Simulation summary

AgAuCs2Te2(11-20) slab (P-6m2, no. 187), 7.1 Å thick layer; HSE06; ionization energy 4.61 eV
Cl2IK(001) slab (C2/c, no. 15), 4.3 Å thick layer; LDA; ionization energy 6.34 eV
AuInTe2 (Pccm, no. 49), isolated sheet, 1 monolayer; TASK; ionization energy 5.85 eV
Br3Sc, Se incorporated on the Br sublattice (Se_Br) in a sheet, with 4.17% selenium; r2SCAN; ionization energy 7.19 eV
BaBr2H4O2(001) slab (C2/c, no. 15), 15.2 Å thick layer; r2SCAN+D3(BJ)-ATM; ionization energy 6.77 eV
Hf2Pt3S7Se3, neutral Pt on the Hf site (Pt_Hf) (next to 1 S and 5 Se) in a sheet, 30-atom supercell; HISS+SOC (remark: doubtful); ionization energy 6.44 eV
AgCs3F4(100) slab (Immm, no. 71), 6.0 Å thick layer; HISS; ionization energy 4.64 eV
AuCuRb2Te2, thin (100)-oriented layer, around 8 Å in thickness, indices relative to the ordered structure's axes; r2SCAN; ionization energy 3.53 eV
Br2Cl2Cs2Pb(100) slab (I4/mmm, no. 139), 8.4 Å thick layer; PBEsol; ionization energy 5.30 eV
In2Te(0001) slab (P-3m1, no. 164), 5.5 Å thick layer; r2SCAN+SOC; ionization energy 4.44 eV
Sn2SrTe3(100) slab (Immm, no. 71), 9.1 Å thick layer; HSEsol; ionization energy 4.47 eV
BaF6Si(11-20) slab (R-3m, no. 166), 14.4 Å thick layer; HSEsol+SOC; ionization energy 10.39 eV